Calculated properties

## an O vacancy with added S near the interface of amorphous Al2O3 on amorphous InGaZn4O7, 0.2 Å into the amorphous Al2O3 from interface 1
HISS results
remark: one site in one model; a metastable level in HSE06; the glass itself may hold the carrier; the same calculation in HSE06 missed its lab check
ε(+2/+1) − E_VBM, a-InGaZn4O7: 2.69 eV

## an O vacancy with added N near the interface of amorphous HfO2 on amorphous InGaZn4O7, 0.2 Å into the amorphous HfO2 from interface 1
HSE06 results
remark: one site in one model; a metastable level; the glass itself may hold the carrier; includes a wider rearrangement of the stack; this method missed its lab check
ε(+2/+1) − E_VBM, a-InGaZn4O7: 2.27 eV
ε(+1/0) − E_VBM, a-InGaZn4O7: 2.09 eV